Computed values

| compound | space group | system | functional | remark | result |
|---|---|---|---|---|---|
| amorphous-phase Ta$_3$N$_5$ | - | one H2 molecule, most stable site in a single supercell, center 2.44 Å from the nearest unperturbed host atom, shortest guest–host distance d(H–N) = 2.24 Å | rev-vdW-DF2 on r2SCAN+rVV10 geometries | not checked against measurements; a learned potential made the glass; for the intact gas, which may also react with the glass | incorporation energy E$_{inc}$ (free-gas reference, negative means bound) -0.08 eV |
| Pd | Fm$\bar{3}$m, #225 | vacancy-trapped argon, 12 Pd neighboring Ar, counting the cost of forming the vacancy, relative to gas-phase Ar | RPBE on rescaled r2SCAN geometries | not checked against measurements; run without spin, though r2SCAN would give the crystal moments | solution energy E$_{sol}$ excluding zero-point energy 4.77 eV; heat of solution with the ZPE correction calculated in r2SCAN 4.80 eV |
| Mo$_3$Al | Pm$\bar{3}$n, #223 | Mg$_\text{Al}$ defect, chemical-potential range limited by precipitation of the pure elements or by vacancies forming spontaneously, without other compounds as competing phases | optB86b-vdW on r2SCAN geometries | not checked against measurements | Mg impurity formation energy in the Mo-rich limit, referenced to bulk Mg 0.87 eV; Mg impurity formation energy in the Al-rich limit, referenced to bulk Mg 1.78 eV |
| Ca_i in amorphous TiO$_2$ | - | +2 charge state, Fermi level at the middle of the gap, averaged over supercells using the most stable site in each | r²SCAN | not checked against measurements; a learned potential made the glass | incorporation energy with respect to bulk Ca -6.75 eV; solution energy relative to a free Ca atom -8.86 eV |
| V$_2$AlC | P6$_3$/mmc, #194 | Ag$_\text{Al}$ defect | optB86b-vdW on r2SCAN geometries | not checked against measurements | solution energy of Ag relative to bulk Ag and bulk Al 1.22 eV |
| WSi$_2$ | I4/mmm, #139 | Pd$_\text{W}$ defect | RPBE on r2SCAN geometries | not checked against measurements; may not be converged with the cell's size | solution energy of Pd relative to bulk Pd and bulk W 1.74 eV |
| K_i in amorphous TiN | - | initially placed in the largest voids and relaxed, averaged over sites | PBEsol on r2SCAN geometries | not checked against measurements; a learned potential made the glass; the glass settled further at some sites; an estimate, as the glass settled further at some sites | incorporation energy with respect to bulk K 2.42 eV |
| Mo_i in amorphous CaMgSi$_2$O$_6$ | - | +1 charge state, Fermi level at the middle of the gap, averaged over supercells using the most stable site in each | PBEsol on r2SCAN geometries | not checked against measurements; a learned potential made the glass | incorporation energy with respect to bulk Mo 2.87 eV; solution energy relative to a free Mo atom -4.25 eV |
| RhSi | Pnma, #62 | W$_\text{Rh}$ defect, chemical-potential range limited by precipitation of the pure elements or by vacancies forming spontaneously, without other compounds as competing phases | r²SCAN | not checked against measurements | W impurity formation energy in the Rh-rich limit, referenced to bulk W 2.55 eV; W impurity formation energy in the Si-rich limit, referenced to bulk W 0.85 eV |
| TiSi$_2$ | Cmcm, #63 | Rh$_\text{Si}$ defect, most stable of the symmetry-inequivalent sites, chemical-potential limits from the pure elements or the onset of spontaneous vacancies, other compounds neglected | r²SCAN | not checked against measurements | Rh impurity formation energy in the Ti-rich limit, referenced to bulk Rh -1.52 eV; Rh impurity formation energy in the Si-rich limit, referenced to bulk Rh -0.82 eV |
| Sn_i in amorphous HfO$_2$ | - | +2 charge state, Fermi level at the middle of the gap, averaged over supercells using the most stable site in each | r2SCAN+rVV10 on r2SCAN geometries | not checked against measurements; a learned potential made the glass; the glass settled further in some cells | incorporation energy with respect to bulk Sn 0.36 eV; solution energy relative to a free Sn atom -3.03 eV |
| W$_2$C | P$\bar{3}$1m, #162 | Sn$_\text{W}$ defect | optB86b-vdW on r2SCAN geometries | not checked against measurements | solution energy of Sn relative to bulk Sn and bulk W 3.41 eV |